PBE predicts that ordered Sn0.25Si0.75(11-20) in R3m (H-terminated 6.1 Å slab) has an electron affinity (EA) of 3.38 eV.